ωB97M-V/SMD//B3LYP-D4 gives the aqueous-phase reaction of H2O with SiH2(SiH3)-SiH3 (Si cluster model) that breaks the Si-Si bond (6 further explicit waters, in pure water, direct path with no adduct) (remark: this method missed its lab check; in ωB97M-V/SMD it lies below a neighboring minimum, so is no barrier from that side) a relative free energy of the second transition structure (H transfer) at 25 °C, with the sum of the isolated reactants set to zero of 113.4 kJ/mol.